Calculated properties

- MoF6-adsorbed hydroxylated anatase TiO2 (001) surface, 4.7 terminal OH groups/nm², molecular adsorbate, areal density 0.78 nm⁻²: RPA@PBEsol//r²SCAN+rVV10 (remark: not checked against measurements; the real surface's reconstruction is left out; at best metastable, as a reacted form is lower in r2SCAN+rVV10) adsorption energy (negative if bound) -1.17 eV
- monoclinic gallium oxide, F–N defect pair (FO–NO), ground-state configuration in each charge state: HSE06 (remark: not checked against measurements) relaxation volume (charge +1, Fermi level at the valence band top) 3.7 Å³, relaxation volume (charge +1, Fermi level at the conduction band bottom) 11.1 Å³